compound; space group; system; method; electronic DOS in a window of about ±0.2 eV centered on the Fermi energy [states/eV per atom]; strain energy [meV/atom]; uniaxial tensile stress (negative in compression) [GPa]
monoclinic W3Ti; No. 10; under uniaxial strain of +1.5% in the [001] direction, other dimensions fixed; PBE; 0.881; 4.124; 5.235